{"formula": "near-interfacial V_O defect with one H atom added, a-HfO2 on a-SiO2, model #2", "case": "in the amorphous HfO2, 0.3 Å away from interface 1", "xc": "DFT-HSE06", "remark": "one site in one model; a metastable level; the glass itself may hold the carrier; this method missed its lab check", "ε(+1/0) − E_VBM, a-HfO2 [eV]": 4.90}